Simulation summary

formula & case & method & remark & result \\
\hline
fluorinated monoclinic HfO2(-111), with 18.3 F per nm² & ligand transfer F* + Sn(acac)2 → acac* + SnF(acac), which hands acac to a top Hf atom (originally bonded to 5 F and 3 O), 1.31 nm² cell & r2SCAN+rVV10 & this method missed its lab check on barriers; a lower path may exist; the starting site has a lower form; the surface is metastable, as it has a lower form & highest overall barrier between any state and a later state, with the desorption step counted 1.24 eV \\
amorphous multicomponent oxide with In, Ga and Zn cations in a mole ratio of 1:3:2 & O atom (bonded to 3 In and 1 Zn; 3.36 Å from the defect) at an O vacancy (charge +2; the missing O was bonded to 1 In, 1 Ga and 1 Zn; nearest metals In at 2.4 Å, Zn at 2.4 Å, Ga at 3.2 Å, Ga at 3.3 Å and In at 3.4 Å) & r²SCAN & not checked against measurements; a learned potential made the glass; includes a lasting rearrangement of the glass; without the cell's charged background, about 0.2 eV higher per unit of positive charge; with the core hole its sign may differ & O 1s XPS binding energy shift (initial-state approximation) referenced to the mean of all O sites in the defect-free film -0.08 eV; O 1s binding energy shift in the initial-state approximation, relative to the same atom without the defect 0.57 eV \\
added chlorine atom in amorphous Ti42Si8N50 & single-cell value, strongest binding site, Ti neighbor distances 2.44/2.55/2.62/2.75 Å, w/o ZPE & r²SCAN & not checked against measurements; a site's energy may be too low, if the glass itself settled; a most stable site has a host atom moved to another place, and a lower one may have been missed; a learned potential made the glass & energy of solution per solute atom at the most favorable site with respect to gas-phase Cl2 -2.26 eV \\
gas-phase dissociative electron attachment e⁻ + GeMe2(NH2) → GeMe(NH2) + CH3⁻ & - & ωB97M-V//ωB97X-D3(BJ) & not checked against measurements & thermochemical threshold E_th(0 K) 1.38 eV \\
wurtzite-structure AlN containing 8.33 at.% zinc and 4.17 at.% vanadium relative to total cations & zero pressure, single Al42Zn4V2N48 SQS realization, uniform (no nucleation or domain walls) switching through the layered hexagonal structure & r2SCAN+rVV10 & - & cell volume per cation at the saddle point 19.87 Å³; c/a ratio at the transition state 1.298; calculated E_gap (at the transition state) 0.6 eV \\
amorphous In-Ga-Zn oxide (In:Ga:Zn = 2:1:1) & O atom (bonded to 2 Ga and 2 Zn; 3.39 Å from the defect) at interstitial H (charge -1; as a hydroxyl; nearest metals Ga at 2.4 Å, Ga at 2.7 Å, In at 2.7 Å, Ga at 2.8 Å and Ga at 3.1 Å) & LAK on r2SCAN geometries & such values missed their lab check; a learned potential made the glass; the structure isn't a minimum in HSE06; it may ionize in a larger cell; metals trap two of the electrons, and in HSE06 such forms are almost never as stable as charge +1; the sign means little, as η is near 1 & ¹⁷O quadrupole coupling C_Q (eQV_zz/h) -2.28 MHz \\
adsorbed CO on N/Ti-terminated TiN(100) & - & RPBE//rev-vdW-DF2 & the same calculation in rev-vdW-DF2 missed its lab check on binding energies & ΔG_ads (harmonic approximation, 200 °C, 10 Pa) 0.62 eV; ΔG_ads (harmonic approximation, 300 °C, 10 Pa) 0.84 eV; ΔG_ads (harmonic approximation, 400 °C, 10 Pa) 1.06 eV \\
Cu_i in amorphous Ga2O3 & averaged over cells with only the lowest-energy site of each counted & PBEsol on r2SCAN geometries & not checked against measurements; a learned potential made the glass & (+/2+) charge transition level above the VBM 1.24 eV \\
gas-phase dissociation Zn(NEtMe) → Zn + NEtMe & - & CCSD(T)//ωB97X-D3(BJ) & not checked against measurements & ΔE_diss(0 K) 0.58 eV \\
F in place of one Si atom in the top plane of the Ru/Si-terminated CsCl-type RuSi(110) surface & F shifts off the site during geometry optimization & rev-vdW-DF2 & - & F height above the topmost atoms of the clean surface 1.48 Å; off-center displacement of F 2.36 Å; distance from the fluorine atom to its nearest silicon neighbor 1.70 Å; net charge on fluorine (Bader partitioning) -0.84 e; maximum relaxation distance of any host atom 0.26 Å \\
breakdown of SiClN(CH3)2 already adsorbed on Ni/Si-terminated NiSi(111) into N(CH3)2* and SiCl* & - & RPBE//rev-vdW-DF2 & not checked against measurements; the surface itself rearranges & reaction energy relative to isolated adsorbed species, without coadsorbate interactions -0.59 eV \\
the gas-phase reaction Al(CH3)3 + Si(NH2)4 → Al(NHSi(NH2)3)(CH3)2 + CH4 & second reactant: a molecular model of an amino group; surface modeled: silicon nitride & r2SCAN-D4//ωB97X-D3(BJ) & not checked against measurements & activation enthalpy at 298 K relative to the separated reactants on the singlet surface -8.2 kJ mol⁻¹ \\